Calculated properties

HSE06+BSE predicts that SrTe₂O₆ (space group R3, no. 146) has an Eb^exc of the direct-exciton ground state of 1.202 eV, a first bright exciton energy EX of 3.795 eV and a 589 nm refractive index with excitonic contributions included of 2.118.
HSE06 hybrid DFT predicts that SnGeSi6 (space group Pmm2) (+3% shear strain between [010] and [001]) has a ⟨dNN⟩ of 2.390 Å, a shortest Ge–X distance (X in the first shell) of 2.400 Å and a longest center-to-vertex distance in the Ge coordination polyhedron of 2.432 Å.
TPSSh predicts that Cd₂PbS₂Te (space group P3m1, no. 156) (in the Cd₂HgS₂Te lattice) has a calculated energy gap of 1.36 eV.
r2SCAN+rVV10 predicts that YAlI₄ (space group C2/m, no. 12) has a mean atomic volume of 40.1 Å3/atom.
SevenNet-0 (machine-learned potential) gives TiNb6In (space group Pm-3) (remark: without LO-TO splitting) a highest phonon wavenumber at q = 0 (without LO–TO splitting) of 198 cm⁻¹.
DFT (PBEsol) predicts that LaPdSi (space group P-6m2) (remark: without LO-TO splitting) has a highest phonon wavenumber at q = 0 (without LO–TO splitting) of 307 cm⁻¹.
DFT-LDA predicts that TeSe (space group C2, no. 5) (remark: doubtful: the gap is so narrow that the bands may be crossed or inverted) has a calculated energy gap of 0.03 eV. Experimentally, Se0.5Te0.5 (alloy, P3121) has an optical gap of 0.75 eV (approximate, nominal composition, optical absorption).
r2SCAN meta-GGA gives ScAgS₂ (space group P3m1, no. 156) a directionally averaged hole effective mass (harmonic mean) of 0.481 m0.
r2SCAN meta-GGA predicts that Cd3MoN4 (space group Pmn21) has a lowest q = 0 optical phonon frequency ν_opt (minus sign if imaginary) of 63.07 cm⁻¹.
DFT-LDA gives LaNbSi₃ (space group P6₃/mmc, no. 194) an E_f of -0.70 eV per atom.
HSE12s+SOC gives PdPbF₆ (space group R3̄, no. 148) (-1% (0001) biaxial strain) (remark: doubtful: it relaxed to a cell whose proportions differ from the given one's by over 8%) a lowest q = 0 optical phonon frequency ν_opt (minus sign if imaginary) of 42.22 cm⁻¹.
DFT (PBEsol) predicts that InMoO₄F (space group C2/m, no. 12) (uniaxially strained by +3% along [001]) has a strain energy per atom of 0.474 meV atom⁻¹ and a tension-positive uniaxial stress of 0.315 GPa.
r2SCAN meta-GGA predicts that Li₃As (space group Fm3̄m, no. 225) has a lowest q = 0 optical phonon frequency ν_opt (minus sign if imaginary) of 181.9 cm⁻¹.
MS0 gives LuCuO₂ (space group P6₃/mmc, no. 194) a mean atomic volume of 14.6 Å3/atom.
MACE-MPA-0+D3(BJ) (machine-learned potential) gives Sr₂TeBr₂ (space group R3̄m, no. 166) ([0001] axis strained by +2.25%, remaining dimensions unchanged) a strain energy per atom of 0.496 meV atom⁻¹ and a tension-positive uniaxial stress of 0.170 GPa.
DFT (PBEsol) gives HfTi₂In (space group P4/mmm, no. 123) an E_f of -0.16 eV per atom.
r2SCAN meta-GGA predicts that In₂Ga₂P₃Bi (space group Cmm2, no. 35) has a Hill shear modulus of 33.37 GPa, a VRH-averaged elastic modulus E of 84.98 GPa, a Poisson's ratio from the Hill-averaged bulk and shear moduli of 0.273, a longitudinal sound speed in the polycrystalline material of 4.432 km s⁻¹, a S-wave velocity of the polycrystalline material of 2.476 km s⁻¹ and an elastic-constant Debye temperature TD of 278.5 K.
DFT-LDA gives TiNiAl₂ (space group Cmcm, no. 63) an E_f of -0.54 eV per atom.
MEAM (force field) predicts that fct FePt (uniaxially strained by +3% along [100]) (remark: without LO-TO splitting) has a highest phonon wavenumber at q = 0 (without LO–TO splitting) of 236 cm⁻¹.
vdW-DF-cx gives ZnSnF₆ (space group R3̄, no. 148) (-3% (0001) biaxial strain) a calculated energy gap of 3.91 eV.
DFT-LDA predicts that SnGeO3 (space group R-3) has a calculated energy gap of 2.19 eV.
HSE06 hybrid DFT predicts that BaSrAu₂P₂ (space group P3̄m1, no. 164) has a Hill shear modulus of 40.09 GPa, a VRH-averaged elastic modulus E of 99.82 GPa, an elastic tensor component C11 of 144.4 GPa, an elastic tensor component C12 of 44.69 GPa, an elastic tensor component C13 of 33.72 GPa and an elastic tensor component C33 of 91.35 GPa.
HSE06 hybrid DFT predicts that TiSi₂ (space group Cmcm, no. 63) (in the ZrSi₂ lattice) has an electronic DOS in a window of about ±0.2 eV centered on the Fermi energy of 0.237 states/eV per atom.
HSE06 hybrid DFT gives CoPtSi4 (space group R-3m) a bulk modulus K of 184 GPa.
r2SCAN meta-GGA predicts that CdScAsSe (space group R3m, no. 160) (in the CdYAsSe lattice) (remark: without LO-TO splitting) has a highest phonon wavenumber at q = 0 (without LO–TO splitting) of 233 cm⁻¹.
rev-vdW-DF2 predicts that CsNa₂Au₃Bi₂ (space group R3̄m, no. 166) (remark: doubtful: it relaxed to a cell whose proportions differ from the given one's by over 8%) has an E_f of -0.31 eV per atom.
DFT (PBEsol) gives BaCaBO3F (space group P-6) a bulk modulus K of 78 GPa.
r2SCAN meta-GGA predicts that CuAl₃ (space group P4/nmm, no. 129) has a density ρ of 4.110 g/cm3, a ⟨dNN⟩ of 2.643 Å, a cell length a of 2.787 Å, a unit-cell parameter c of 15.03 Å and a mean distance between the copper site and the 12 closest atoms of 2.662 Å.
r2SCAN meta-GGA gives Y2AuPd (space group Fm-3m) (on the lattice of Y2RhPd) an e-ph coupling constant of 0.571 and a 300 K electron mean free path of 5.212 nm.
WC predicts that SrAl2Te4 (space group I422) (on the lattice of CaAl2Te4) has a calculated energy gap of 1.45 eV.
HSE06 hybrid DFT gives Hf₈Fe₃Ni (space group P422, no. 89) a mean atomic volume of 18.2 Å3/atom.
DFT (PBEsol) gives ZrPtCu2 (space group P4/mmm) a lowest q = 0 optical phonon frequency ν_opt (minus sign if imaginary) of 87.43 cm⁻¹.